First-principles data

Calculations on Mg4Pt3AuGa2 (space group C2, monoclinic) (under biaxial strain of +1% in the (001) plane) with r2SCAN yield a min. optical phonon freq. at Γ (imag. as negative) of 48.99 cm-1.
Calculations on Cs2KRhCl6 (space group Fm-3m, cubic) with PBEsol yield a min. optical phonon freq. at Γ (imag. as negative) of 21.72 cm-1, an average high-frequency dielectric constant of 3.213, a n_∞ (orientational average) of 1.792 and an optical birefringence (extraordinary minus ordinary) of 0.000.
Calculations on AgCd2AlTe4 (space group I-42m, tetragonal) (ε_biax = +3% in the (001) plane, all other strains zero) with PBEsol yield a min. optical phonon freq. at Γ (imag. as negative) of 37.84 cm-1.
With SevenNet-l3i5 (machine-learned potential), we obtain for TiSn2O6 (space group P-31m) a min. optical phonon freq. at Γ (imag. as negative) of 82.17 cm-1.
With r2SCAN, we obtain for IrAgCuAl (space group F-43m, cubic) (constrained to the IrPdCuAl lattice) a min. optical phonon freq. at Γ (imag. as negative) of 151.4 cm-1.
With r2SCAN+D3(BJ), we obtain for Ba2SH2 (space group P-3m1, trigonal) (pressurized to 3 GPa) a min. optical phonon freq. at Γ (imag. as negative) of 78.72 cm-1, an average high-frequency dielectric constant of 4.059, a n_∞ (orientational average) of 2.015 and an optical birefringence (extraordinary minus ordinary) of 0.009.
Calculations on Ba2VO4 (space group I4/mmm) (+3% biaxial strain in the (100) plane) with HSE06 yield a min. optical phonon freq. at Γ (imag. as negative) of -197.1 cm-1.
Calculations on Sr2OPo (space group P4/nmm) (+3% shear strain between [001] and [110]) with r2SCAN yield a min. optical phonon freq. at Γ (imag. as negative) of 40.32 cm-1, an average high-frequency dielectric constant of 5.283 and a n_∞ (orientational average) of 2.299.
With PET-MAD-S 1.6 (machine-learned potential), we obtain for Nb2GaP (space group R-3m) (on the lattice of Zr2GaP) a min. optical phonon freq. at Γ (imag. as negative) of 93.96 cm-1.
Calculations on Ti3Mo3Ge2Si (space group P-62m) with r2SCAN yield a min. optical phonon freq. at Γ (imag. as negative) of 126.9 cm-1.
With HSE06, we obtain for LiAu2Si (space group Fm-3m, cubic) a min. optical phonon freq. at Γ (imag. as negative) of 73.70 cm-1.
With HSE06, we obtain for LaGaSe2 (space group P2_1, monoclinic) a min. optical phonon freq. at Γ (imag. as negative) of 49.90 cm-1.
With PET-OMat-S (machine-learned potential), we obtain for La4PAsSb2 (space group P2/m) (+1% uniaxial strain along [001]) a min. optical phonon freq. at Γ (imag. as negative) of 65.52 cm-1.
Calculations on Sr2Sc3InO8 (space group Cm, monoclinic) (under biaxial strain of +2.25% in the (100) plane) with HSE06 yield a min. optical phonon freq. at Γ (imag. as negative) of 77.12 cm-1.
Calculations on K2NiF4-type dicalcium silicate (space group I4/mmm, tetragonal) (uniaxially strained by +2.4% along [110], zero transverse strain) with r2SCAN yield a min. optical phonon freq. at Γ (imag. as negative) of 179.2 cm-1, an average high-frequency dielectric constant of 3.496 and a n_∞ (orientational average) of 1.870. Experimentally, unstrained Ca2SiO4 (β (larnite), P21/c) has a refractive index of 1.715 (at 589 nm).
Calculations on V2WMo2 (space group R-3m) with PBEsol yield a min. optical phonon freq. at Γ (imag. as negative) of 180.1 cm-1, a phonon-limited basal-plane resistivity at 300 K of 6.099 micro-ohm cm, a phonon-limited resistivity along the c axis at 300 K of 6.809 micro-ohm cm, an electron-phonon coupling constant λ of 0.247 and a mean free path l_e of conduction electrons at 300 K of 13.55 nm.